First-principles data

Calculations on Tc2TiSb(110) surface (Fm-3m, cubic) with DFT (PBEsol) yield a work function of 4.3 eV.